1. CrCa2SbO6 (No. 14): r2SCAN+U mean Cr spin magnetic moment including the spin polarization it induces 3 μB
2. ZnYKBr6 (No. 163): r2SCAN+rVV10 calculated min. direct gap 3.99 eV